Calculated properties

Within PBE0-D3(BJ)/SMD//B3LYP-D4, In-N bond oxidation in an aqueous medium with H2O2 as the oxidizing agent (InN represented by an InCl2(H2O)-NH2 cluster) (reactants plus 3 explicit H2O, etchant conc. 1 M, multistep oxidative route) (remark: this method missed its lab check; includes the metal's uptake of water; the metal may hold too few waters) is found to have a ΔG(separated reactants → reactant complex) at 25 °C of -0.8 kJ/mol and a Gibbs free energy of the first transition state (In-O bond formation and H transfer) relative to the separated reactants at 25 °C of 34.5 kJ/mol. Within DFT-r2SCAN, Au on Mg's site in MgZnO2 (Pmc21) (an ordered alloy) (remark: the spin is unsure) is found to have a no. of unpaired electrons for defect charge +2 of 1, a no. of unpaired electrons for defect charge 0 of 1, a no. of unpaired electrons for defect charge -1 of 0.0, an on-site magnetic moment of Au in the +2 charge state, integrated over the PAW sphere of 0.25 μB and an on-site magnetic moment of Au in the 0 charge state, integrated over the PAW sphere of 0.36 μB. Within LC-ωPBE-D3(BJ)/SMD//B3LYP-D4, the oxidation of the Si–Si bond in the silicon cluster model Si(OH)3–SiH(SiH3)2 by aqueous peracetic acid (reactants plus 3 explicit H2O, etchant conc. 1 M, multistep oxidative route) (remark: this method missed its lab check) is found to have a ΔG(separated reactants → reactant complex) at 25 °C of 13.2 kJ/mol, a Gibbs free energy of the first transition state (Si-O bond formation and H transfer) relative to the separated reactants at 25 °C of 68.1 kJ/mol, a ΔG(INT1, adduct) at 25 °C relative to separated reactants of 66.7 kJ/mol, a free energy of intermediate 2 (an adduct) with respect to the isolated reactants at 25 °C of 48.1 kJ/mol, a relative free energy of the third TS with respect to the separated reactants, Si-O forms, Si-Si breaks, O-O breaks and H transfers, 25 °C of 84.4 kJ/mol and a relative free energy of the product complex (PC) at 25 °C, with the sum of the isolated reactants set to zero of -509.7 kJ/mol. gaseous SeI3 (name: selenium triiodide) was studied in binary-encounter-Bethe (BEB) theory on G0W0 levels//ωB97X-D3(BJ) (remark: not checked against measurements), where its Maxwellian electron-impact ionization rate coefficient at Te = 2 eV equals 1.4e-15 m³/s, its Maxwellian electron-impact ionization rate coefficient at Te = 3 eV equals 9.5e-15 m³/s, its Maxwellian electron-impact ionization rate coefficient at Te = 5 eV equals 5e-14 m³/s and its Maxwellian electron-impact ionization rate coefficient at Te = 10 eV equals 2.1e-13 m³/s. Within rev-vdW-DF2, an adlayer of NO on Al/Cu-terminated θ-CuAl2(101) (1.41 nm² cell) (remark: the surface itself rearranges) is found to have a work function at a coverage of 4.3 per nm² of 4.84 eV, a layer-averaged Bader charge of the adsorbates at a surface density of 4.3 nm⁻² of -2.36 e, a work function at a coverage of 5.7 per nm² of 4.82 eV and a layer-averaged Bader charge of the adsorbates at a surface density of 5.7 nm⁻² of -2.35 e. The reaction P-O + CH3OH → P-OCH3 + H-O of one molecule with one P-O bond in glassy phosphosilicate network of composition Si32P4O74 with 0.125 P atoms per Si (at one 1.58 Å bond of the attacked PO4 unit, selected for low transition-state energy, the leaving O bridging 1 P and 1 Si at an angle of 137°) was studied in r²SCAN+rVV10 (remark: the glass is a bond-switching model), where its zero-point contribution to the precursor-state energy (referenced to the gas-phase molecule and pristine glass) equals 0.04 eV and its ΔE_ZPE for the reaction (starting from the free gas and the empty glass) equals 0.11 eV. Within RPBE ΔSCF on r²SCAN+rVV10 geometries, a surface Ta atom (bonded to 10 Ta, and to 2 O of the adsorbate; 0.1 Å above the adsorbate-free surface's top heavy atom) beside intact adsorbed acetic acid on Ta(110) (clean surface) (coverage = 0.81/nm2) (remark: at best metastable, as a reacted form is lower) is found to have a Ta 4f7/2 binding energy (referenced to the Fermi level, calibrated to one measured line) of 22.35 eV and an EB(Ta 4f7/2) − EB(substrate Ta 4f7/2) of 0.78 eV. A Zn atom (bonded to 4 O; 3.66 Å from the defect) (the lower in coupling of 2 such) at interstitial H (charge +1; as a hydroxyl; nearest metals Zn at 2.3 Å, Zn at 2.4 Å, Zn at 2.5 Å, Zn at 2.8 Å and In at 3.3 Å) in amorphous In-Zn oxide (In:Zn = 1:3) was studied in LAK on r²SCAN geometries (remark: such values missed their lab check; a learned potential made the glass; includes a lasting rearrangement of the glass), where its electric quadrupole interaction constant C_Q(⁶⁷Zn) equals -26.8 MHz. Within HSE06+rVV10 on r²SCAN+rVV10 geometries, Ga single atom on defective free-standing 1H-MoSe2 monolayer with a four-atom vacancy (1 Mo + 3 neighbouring Se) cut from the upper side (remark: the same calculation in r2SCAN+rVV10 missed its lab check) is found to have an Eb at the lowest-energy site, relative to the free atom (positive = bound) of 3.37 eV, an energy of the transition state for crossing the sheet, with the free atom as zero of -2.55 eV, an energy of the most strongly bound site measured from the adatom state on the pristine sheet of -2.02 eV and a ΔETS for passing through the sheet (ref. adatom on pristine sheet) of -1.20 eV. Within r²SCAN on HSE06 geometries, aluminum-site vanadium in wurtzite AlN (charge +1, spin 1/2, about Cs symmetry, nucleus: Al with 4 N at 1.88 to 1.92 Å, 3.12 Å from the atom with the most spin) (remark: sensitive to the k-mesh) is found to have an aluminum-27 nuclear quadrupole coupling eQV_zz/h of 3.91 MHz and a ∫(ρ↑ − ρ↓) dV over the atom's Voronoi cell of 0.002 electrons. the complex of WH4F2 with SiH3F formed when WH3F3 and SiH4 exchange ligands in the gas phase (S = 0) was studied in PBE0-D3(BJ)//ωB97X-D3(BJ) (remark: not checked against measurements), where its relative enthalpy at 298 K (vs. separated reactants) equals 1.9 kJ/mol. An H atom (of a hydroxyl; nearest O at 0.984 and 1.66 Å; its O has Zn at 1.96 Å (which has 3 O), In at 2.12 Å (6 O)) at interstitial H (charge -1; as a hydroxyl; nearest metals Zn at 2.3 Å, Zn at 2.3 Å, Zn at 2.6 Å, Zn at 2.7 Å and In at 2.8 Å) in amorphous mixed oxide of indium, gallium and zinc in the atomic proportions 1:3:6 was studied in LAK on r²SCAN geometries (remark: such values missed their lab check, which had only other elements; a learned potential made the glass; metals trap two of the electrons, and in HSE06 such forms are almost never as stable as charge +1), where its ²H quadrupolar coupling constant (C_Q) equals 0.222 MHz and its EFG asymmetry parameter η equals 0.06.